Formula  Symmetry  Case  Method  Result
AgPuNa2Sb2  Pmc2_1, #26  121Sb Mössbauer spectrum  r2SCAN+rVV10  mean isomer shift against InSb 1.14 mm/s
MnK2CsH6  I4/mmm, #139  -  r²SCAN  theoretical band gap 0.49 eV